We ran rev-vdW-DF2 on the surface reaction CH₃CHC* → CH₂CHC* + H* over η2-CuAl(001) (Al/Cu termination, b < c < a setting) (remark: not checked against measurements) and found that its Δ_rE for separately adsorbed species is 0.24 eV.
We ran HSE06-D3(BJ)//r2SCAN+rVV10 on the etch step COF2(g) → COF (on 1 Al and 1 N) + F (on 1 Al), with the surface's Al-N formed, and Al-N parted (COF2 breaking its C-F bond) on adsorbate-free AlN(101̄0) (periodic slab with a lateral area of 0.93 nm²) (remark: not checked against measurements; crowded by its periodic images) and found that its ΔE_rxn from isolated reactants to product is -5.04 eV.
When the elementary step Mo(CH₃)F₅* + * → MoF₅* + CH₃* on Mo(111) is calculated with rev-vdW-DF2 (remark: this method puts whole depositions too far uphill), the Δ_rE for separately adsorbed species is -0.99 eV.
We ran rev-vdW-DF2 on H transfer from adsorbed SiH₃OCH(CH₃)₂ to the Si/Ti-terminated C54-TiSi₂(131) surface (unit cell with a < b < c) to give SiH₂OCH(CH₃)₂* and H* (remark: not checked against measurements) and found that its Δ_rE for separately adsorbed species is -0.53 eV.
When the reaction Ta-N + CH3OH → Ta-OCH3 + H-N of one molecule with one Ta-N bond in amorphous Ta3N5 (at one 2.04 Å bond picked as typical, with the attacked Ta bonded to 6 N, and the leaving N to 4 Ta at angles of 99°, 112° and 127° to the bond) is calculated with r2SCAN on r2SCAN+rVV10 geometries (remark: the same calculation in r2SCAN+rVV10 missed its lab check on reaction energies; a learned potential made the glass; other bonds change too; the search is unsure in glasses with a metal; the molecule splits at another bond first; the attacked bond doesn't fully break), the energy change on reaction, starting from the free gas and the gas-free glass (negative when favoured) is 1.66 eV.
We ran optB88-vdW//rev-vdW-DF2 on the elementary step CH₂CO* + * → CH₂* + CO* on Ir(100) (remark: not checked against measurements) and found that its Δ_rE for separately adsorbed species is -0.69 eV.
We ran rev-vdW-DF2 on the reaction SiH3CH3* → CH3* + SiH3* on Ni/Si-terminated NiSi(111) precovered with 1.3 iPr-amd per nm² (1.54 nm² cell, iPr-amd: N,N'-diisopropylacetamidinate) (remark: not checked against measurements; an adsorbed state may be short-lived) and found that its Δ_rE for separately adsorbed species is -0.87 eV.
We ran HSE06-D3(BJ)//r2SCAN+rVV10 on the etch step (*N)2(*NH)SiF + HF(g) + H2O(g) → (*N)2SiF2···*NH2 + H2O(g) (HF adding across the Si-N back bond (to *NH), with H2O as the proton's relay; biaxially strained by -4%) on β-Si₃N₄(0001) with a mixed termination of 6.0 NH₂ nm⁻² and 6.0 NH nm⁻² (periodic slab with a lateral area of 1.38 nm²) (remark: not checked against measurements; other bonds change too) and found that its ΔE (separated reactants → separated products) is 0.38 eV, its energy of the adsorbed products relative to the separated reactants is -0.03 eV and its desorption energy of the gas-phase product is 0.40 eV.
We ran optB88-vdW//rev-vdW-DF2 on the reaction Al(N(CH3)2)2(Cp)* → Al(N(CH3)2)(Cp)* + N(CH3)2* on Al-terminated D023-ZrAl3(110) (remark: this method puts whole depositions too far uphill) and found that its Δ_rE for separately adsorbed species is -0.52 eV.
When the reaction SiClCH₃* → CH₃* + SiCl* on Mo/Si-terminated tetragonal MoSi₂(110) is calculated with optB88-vdW//rev-vdW-DF2 (remark: not checked against measurements), the Δ_rE for separately adsorbed species is 0.56 eV.
We ran rev-vdW-DF2//r2SCAN+rVV10 on the reaction O-H* + TaCl5 → O-TaCl4* + HCl (first ligand exchange) on hydroxylated monoclinic ZrO2(-111), with 4.5 bridging OH per nm² (1.33 nm² cell) (remark: not checked against measurements) and found that its ΔE_rxn from the separated reactants to the separated products is -2.08 eV and its reaction energy from separated reactants to separated products, best site found is -2.23 eV.
We ran r2SCAN+rVV10//rev-vdW-DF2 on *Al(CH₂CHCH₂)Cl → *Al(CH₂CHCH₂) + *Cl on NiAl(100) (Al-terminated) (remark: this method puts whole depositions too far uphill) and found that its Δ_rE for separately adsorbed species is -0.24 eV.
When the etch step HBr(g) → Br (on 1 Ta) + H (on 1 N) (HBr splitting its H-Br bond, starting over Ta and N) on bare cubic TaN(100), distorted (lateral cell area of 1.54 nm²) is calculated with rev-vdW-DF2//r2SCAN+rVV10 (remark: not checked against measurements; its electronic state is in doubt; the ideal slab's distortion is peculiar to this cell), the reaction energy referenced to the separated reactants is -2.11 eV.
We ran RPBE//rev-vdW-DF2 on the decomposition of chemisorbed or physisorbed CH₃C(O)CHCCH₂ to surface-bound CH₂CCHC(CH₂)O and H on Al/Ru-terminated RuAl(110) (remark: not checked against measurements) and found that its Δ_rE for separately adsorbed species is 0.16 eV.
We ran r2SCAN+rVV10 on the reaction Si2H6(g) → SiH3* + SiH3* (dissociative adsorption) at two neighbouring top atoms (bare Si and bare Si) on otherwise H-covered 4H-SiC(0001) (0.98 nm² slab cell) (remark: not checked against measurements; its electronic state is in doubt) and found that its energy of reaction, from isolated reactants to product is -2.79 eV.
When the reaction CH3* + H* → CH4(g) (recombinative desorption) at two bonded surface atoms (Al-CH3 and Sb-H) on otherwise clean AlSb(110) (1.61 nm² cell) is calculated with HSE06-D3(BJ)//r2SCAN+rVV10 (remark: not checked against measurements), the reaction energy ΔE_r to the isolated products is -0.02 eV, the ΔE_rxn (adsorbed products, before desorption) is -0.26 eV and the desorption energy of the gaseous product is 0.24 eV.